DFT-r2SCAN predicts that SnY3Se2 [C2/c] has a ΔE_f of -1.68 eV atom⁻¹.
DFT-r2SCAN gives SmIrIn [P-62m] a G of 39 GPa and a Young's modulus of 104 GPa.